We ran MEAM (force field) on Pd3Fe [No. 139] and found that its volume is 14.2 Å³/atom.

We ran DFT (PBEsol) on BaCaAsI [No. 25] and found that its volume is 46.2 Å³/atom.